Rb2SnGeSbBi (space group Cm) by optB88-vdW (remark: doubtful: it includes the strain energy of another functional's geometry) -> Rb2Sn2SbBi–Rb2Ge2SbBi mixing energy (P3m1 endmembers as reference) 6.572 meV per atom